First-principles data

compound  system  theory  remark  result
aqueous cleavage of the Si-N bond of the silicon oxynitride cluster model Si(OSiH3)(NH2)2-NHSiH3 by HF2⁻ with NH4⁺  associative mechanism, 3 additional explicit waters, preformed etchant complex at 1 mol/L  LC-ωPBE-D3(BJ)/SMD//B3LYP-D4  this method missed its lab check; probably overstates the barrier, as another protonated group would leave first; another path, with a much lower barrier, may be taken instead; ωB97M-V's Si-N barriers are far below those from measured etch rates  largest free energy barrier at 25 °C measured from the reactants or any preceding minimum 63.2 kJ mol⁻¹; common logarithm of the transition-state theory (TST) rate per bond per second with 1 molar pre-associated etchant at 25 °C 1.7
H2O2-induced oxidation in water of the Ge–S linkage in a GeH2(OH)–SGeH3 cluster representing GeS2  explicit solvation by 3 extra H2O, etchant conc. 1 M, nonconcerted oxidation, alternate mechanism to the lowest found  r2SCAN-D4/SMD//B3LYP-D4  this method missed its lab check  largest free energy barrier at 25 °C measured from the reactants or any preceding minimum 89.5 kJ mol⁻¹
HF2⁻-induced Si–Si cleavage of Si(OH)3-SiF3 in water (cluster model for Si)  associative attack at 1 molar etchant, with 3 more water molecules included explicitly  ωB97M-V/SMD//B3LYP-D4  this method missed its lab check  largest free energy barrier at 25 °C measured from the reactants or any preceding minimum 25.4 kJ mol⁻¹; common logarithm of the transition-state theory (TST) rate per bond per second in 1 molar etchant at 25 °C 8.3; common logarithm of the per-bond second-order rate constant k_2 in L mol⁻¹ s⁻¹ (Eyring theory, 25 °C, infinite dilution) 8.3
water attack facilitated by NH3(aq) on the SiN_x model cluster Si(NH2)F2-NHSiH3 with rupture of the Si–N bond  3 extra explicit H2O, [etchant] = 1 M, associative alternative to the lowest pathway found  ωB97M-V/C-PCM//B3LYP-D4  this method missed its lab check; ωB97M-V's Si-N barriers are far below those from measured etch rates  largest free energy barrier at 25 °C measured from the reactants or any preceding minimum 56.7 kJ mol⁻¹
aqueous oxidation of the Si-Si bond of Si(BH3⁻)(SiH3)(OH)-SiH3 (a cluster model of silicon with boron) by H2O2  explicit solvation by 3 extra H2O, etchant conc. 1 M, nonconcerted oxidation, alternate mechanism to the lowest found  ωB97M-V/SMD//B3LYP-D4  this method missed its lab check  largest free energy barrier at 25 °C measured from the reactants or any preceding minimum 131.1 kJ mol⁻¹
the aqueous oxidation of the Ge-H bond of GeH2(GeH3)-H (a cluster model of germanium) by H2O2 with HF  3 further explicit waters, etchant at 1 mol/L, its parts already together, one-step oxidation  LC-ωPBE-D3(BJ)/SMD//B3LYP-D4  this method missed its lab check; B3LYP-D4 and ωB97M-V disagree, so the saddle may be misplaced; ωB97M-V's barriers for Ge and SiGe are far above those from measured etch rates  largest free energy barrier at 25 °C measured from the reactants or any preceding minimum 170.9 kJ mol⁻¹; common logarithm of the transition-state theory (TST) rate per bond per second with 1 molar pre-associated etchant at 25 °C -17.2
oxidative attack of H2O2 on the Si–Si bond of SiH(SiH3)2–SiH3 (a cluster representing silicon) in water  explicit solvation by 2 further H2O, 1 mol/L etchant, a pathway other than the lowest identified, oxidation proceeding in one step  ωB97M-V/C-PCM//B3LYP-D4  this method missed its lab check  largest free energy barrier at 25 °C measured from the reactants or any preceding minimum 143.5 kJ mol⁻¹
the aqueous cleavage of the Ge-Si bond of Ge(OH)F2-SiH3 (a cluster model of SiGe) by HF2⁻  3 further explicit waters, etchant at 1 mol/L, an alternative to the lowest path found, associative path  r2SCAN-D4/SMD//B3LYP-D4  this method missed its lab check; rough, as a constrained structure stands in for a saddle; ωB97M-V's barriers for Ge and SiGe are far above those from measured etch rates  largest free energy barrier at 25 °C measured from the reactants or any preceding minimum 149.2 kJ mol⁻¹
Br2-induced oxidation in water of the Ga–N linkage in a GaCl2(H2O)–NH2 cluster representing GaN  3 additional explicit water molecules, 1 M etchant, stepwise oxidation  LC-ωPBE-D3(BJ)/SMD//B3LYP-D4  this method missed its lab check; a lower path may exist; rough, as its top isn't a saddle; the metal has fewer neighbors than in many solids, so may react far more easily than its film; the metal may hold too few waters; ωB97M-V's barriers on metals are below measured ones  largest free energy barrier at 25 °C measured from the reactants or any preceding minimum 88.6 kJ mol⁻¹; common logarithm of the transition-state theory (TST) rate per bond per second in 1 molar etchant at 25 °C -2.7
In-N bond breaking by H3PO4(aq) in InN modeled as an In(OH)F(H2O)-NHIn(OH)2(H2O) cluster  with 3 extra explicit water molecules and 1 M etchant, route where the new group first attaches to the metal  ωB97M-V/SMD//B3LYP-D4  this method missed its lab check; the metal has fewer neighbors than in many solids, so may react far more easily than its film; the metal may hold too few waters; ωB97M-V's barriers on metals are below measured ones; forms with a further bridge, which can be much lower, were left out  maximum Gibbs energy rise from the reactants or any on- or off-path minimum to a later transition state at 25 °C 76.7 kJ mol⁻¹; common logarithm of the transition-state theory (TST) rate per bond per second in 1 molar etchant at 25 °C -0.6
the aqueous cleavage of the Si-N bond of SiF3-N(SiH3)2 (a cluster model of silicon nitride) by HF with H3PO4  3 further explicit waters, etchant at 1 mol/L, its parts already together, associative path  r2SCAN-D4/SMD//B3LYP-D4  this method missed its lab check; another of the molecules may react from a side branch more easily; ωB97M-V's Si-N barriers are far below those from measured etch rates  largest free energy barrier at 25 °C measured from the reactants or any preceding minimum 30.4 kJ mol⁻¹; common logarithm of the transition-state theory (TST) rate per bond per second with 1 molar pre-associated etchant at 25 °C 7.5
Si–N bond scission by NH4⁺/HF2⁻ in water for the Si(NH2)(OH)2-NH2 cluster model of silicon nitride  associative mechanism, 3 additional explicit waters, preformed etchant complex at 1 mol/L  LC-ωPBE-D3(BJ)/SMD//B3LYP-D4  this method missed its lab check; ωB97M-V's Si-N barriers are far below those from measured etch rates  largest free energy barrier at 25 °C measured from the reactants or any preceding minimum 23.9 kJ mol⁻¹; common logarithm of the transition-state theory (TST) rate per bond per second with 1 molar pre-associated etchant at 25 °C 8.6